Simulation summary

GaY8P3Se4 (R-3m, rhombohedral), Cl dopant on a Se site (Cl(Se)) (site 2 of 2), 1 out of 8
functional: SOGGA
remark: doubtful: it includes the strain energy of another functional's geometry
energy of substitution: 0.65 eV

Mg7Sb (magnesium antimonide) (Fm-3m, cubic), Li dopant on a Mg site (Li(Mg)) (next to 12 Mg), 1 out of 28
functional: PET-OMat-S (machine-learned potential)
energy of substitution: -0.20 eV

tetragonal WO3 (P4/ncc, tetragonal), Zn dopant on a W site (Zn(W)), 1 out of 8
functional: r2SCAN
remark: doubtful
energy of substitution: 11.38 eV

Cs2NaLi3As2 (cesium sodium lithium arsenide) (Pm, monoclinic), Hg dopant on a Na site (Hg(Na)), 1 out of 4
functional: r2SCAN
energy of substitution: 0.73 eV

α′-InAg3, vanadium dopant on an Ag site, 1 out of 24
functional: r2SCAN
remark: doubtful
energy of substitution: 0.74 eV

Mg3Sc9O2 (magnesium scandium oxide) (P-3m1, trigonal), Zn dopant on a Mg site (Zn(Mg)) (site 1 of 2), 1 out of 6
functional: PBEsol
energy of substitution: -0.66 eV

GeTe, Br dopant on a Te site (Br(Te)) (2-fold site) in a sheet, 1 out of 16
functional: LDA
remark: doubtful: it includes the strain energy of another functional's geometry
energy of substitution: -0.68 eV

Sc4Ge2O (I4/mmm), In substituting for Ge, 1 in 10
functional: LDA
remark: doubtful: it includes the strain energy of another functional's geometry
energy of substitution: 1.02 eV

SnW2MoS8 (tin tungsten molybdenum sulfide) (P-6m2, hexagonal), Cl dopant on a S site (Cl(S)) (site 2 of 4), 1 out of 24
functional: rev-vdW-DF2
remark: doubtful: it includes the strain energy of another functional's geometry
energy of substitution: 1.38 eV

BaZnGa (P63/mmc), Ca substituting for Ba, 1 in 8
functional: vdW-DF2
remark: doubtful: it includes the strain energy of another functional's geometry
energy of substitution: 0.24 eV

TaNbC2 (tantalum niobium carbide) (P-6m2, hexagonal), N dopant on a C site (N(C)) (next to 3 Nb and 2 Ta), 1 out of 16
functional: PBEsol
energy of substitution: -1.39 eV

Ge3SeTe2 (P3m1, trigonal), P dopant on a Se site (P(Se)), 1 out of 4
functional: revTPSS
remark: doubtful: it includes the strain energy of another functional's geometry
energy of substitution: 0.94 eV

La3NOS2 (C2/m), Se substituting for S (6-fold site), 1 in 8
functional: SevenNet-l3i5 (machine-learned potential)
energy of substitution: 0.18 eV

FeAlGe (iron aluminum germanide) (P42/mmc, tetragonal), Cu dopant on a Fe site (Cu(Fe)), 1 out of 8
functional: PBEsol
energy of substitution: 0.84 eV

intermetallic Pt2AgSn4 (R-3m, rhombohedral), Ga dopant on a Sn site (Ga(Sn)) (4-fold site), 1 out of 16
functional: r²SCAN+SOC
remark: doubtful: it includes the strain energy of another functional's geometry
energy of substitution: -0.25 eV

intermetallic Zr4MoIr3 (I4/mmm, tetragonal), Fe dopant on an Ir site (Fe(Ir)) (site 2 of 2), 1 out of 12
functional: PBEsol
energy of substitution: 1.24 eV